## Co at the Σ9 (114)[1-10] symmetric tilt grain boundary in bcc W, substituting for W, 4.69 solute atoms per nm²
r2SCAN results
shortest cobalt-tungsten distance: 2.43 Å
Co solute Bader net charge: -0.57 e
expansion normal to the boundary relative to the clean boundary: -0.36 Å